ordered Ga0.5Al0.5Sb in No. 160; PBEsol; bulk modulus B 53 GPa
HfSiC2 in Cm, -3% biaxial strain in the (001) plane; PET-MAD-S 1.6 (machine-learned potential); E(ε) − E(0) 31.40 meV per atom; mean in-plane normal stress in the tension-positive convention -14.65 GPa
Ge3Si3N8 in R3, +0.5% biaxial strain in the (0001) plane; PBE; unit cell dimension a 9.493 Å; lattice parameter c 5.787 Å; density 4.569 g/cc; average nearest-neighbor distance 1.780 Å; minimum first-shell distance around N 1.745 Å; maximum distance from N to its first-shell neighbors 1.879 Å
MgCuNCl in I-4m2; PET-MAD-S 1.6 (machine-learned potential); ΔHf -0.34 eV per atom
C5Si in No. 156, +1.5% (0001) biaxial strain; non-SCC DFTB+LJ (tight binding); orientationally averaged effective hole mass (harmonic average) 0.503 m₀; E(ε) − E(0) 5.946 meV per atom; mean in-plane normal stress in the tension-positive convention 7.950 GPa
Ba2LaTaO6 in R-3; LDA (remark: doubtful: it includes the strain energy of another functional's geometry); ΔHf -3.49 eV per atom
HfZr3Ti2N6 in No. 8; PBEsol; minimum first-shell distance around Ti 2.113 Å; maximum distance from Ti to its first-shell neighbors 2.246 Å
Ga2NP in P3m1, on the lattice of Al2NP; PBEsol; Hill shear modulus 57.45 GPa; Young's modulus E in the Hill approximation 150.5 GPa; single-crystal elastic constant C11 201.5 GPa; single-crystal elastic constant C12 98.05 GPa; single-crystal elastic constant C13 77.59 GPa; single-crystal elastic constant C33 284.5 GPa
Pb2BiTaO6 in No. 148, +2% strain applied along the [11-20] axis; MACE-MPA-0 (machine-learned potential); volume per atom 15.7 Å³ per atom
FeCoPtNi in Pmmm; PBE; volume per atom 12.4 Å³ per atom
sodium germanate (Na2GeO3) in No. 36, -1.5% (001) biaxial strain; HSE06@PBE; computed energy gap 4.97 eV
MnFeCo2Ni4 in Pmm2; RPBE (remark: doubtful: it includes the strain energy of another functional's geometry); ΔHf -0.07 eV per atom